First-principles data

[r²SCAN+rVV10] MnPd₁₂Au₃ (P4/mmm, no. 123), V(Au)⁰ defect (site 2 of 2), 32-atom supercell, elemental reference states (remark: doubtful: it includes the strain energy of another functional's geometry): defect formation energy = 1.79 eV
[rVV10] W2Se3Te (P-6m2), neutral Se interstitial, 48-atom cell, from the pure elements (remark: doubtful: the cell, or its vacuum, may be too small for this result): defect formation energy = 1.66 eV
[MACE-MPA-0 (machine-learned potential)] AgAuSn (F-43m), neutral Sn-on-Ag antisite, 24-atom cell, from the pure elements: defect formation energy = -0.31 eV
[DFT (r2SCAN)] CsAg₃Se₂ (C2/m, no. 12), V(Ag)⁰ defect (next to 7 Ag and 3 Se), 36-atom supercell, elemental reference states: defect formation energy = 0.72 eV
[DFT-PBEsol] MgZn₇S₇Te (P1, no. 1), V(S)⁰ defect (site 6 of 7), 32-atom supercell, elemental reference states: defect formation energy = 3.63 eV
[r²SCAN+D3(BJ)] Sn₂Pt₂S₅Se₃ (Pm, no. 6), V(Se)⁰ defect (site 2 of 3), 24-atom supercell, elemental reference states: defect formation energy = 2.27 eV
[r²SCAN+D3(BJ)] Mg4La2IrCu (Amm2), neutral Ir interstitial, 24-atom cell, from the pure elements (remark: doubtful: it includes the strain energy of another functional's geometry): defect formation energy = -0.44 eV
[DFT-PBEsol] Ge₃Si₂C (P3m1, no. 156), Ge(C)⁰ defect, 54-atom supercell, elemental reference states: defect formation energy = -2.32 eV